DFT results

Task: estimate the r2SCAN+rVV10 result for an O atom (bonded to C and Hf; one of 3 alike) of intact adsorbed Hf(OMe)4 on a-SiO2 with OH coverage of 4.1 nm⁻² (coverage 0.69 per nm²) (remark: one small patch, and a learned potential made the glass; the surface is metastable, as it has a lower form).
Answer: d_O-C 1.40 Å, d_O-Hf 1.89 Å and height relative to the topmost heavy atom of the surface before adsorption -1.9 Å